Within r²SCAN, CaTaN2 (Fd-3m) (anion: N) is found to have a reaction energy for hydrolysis to NH3 of -1.88 eV per H₂O. Within r2SCAN+rVV10, Mo13N24 (P-6m2) (anion: N) is found to have a reaction energy for hydrolysis to NH3 of -0.80 eV per H₂O.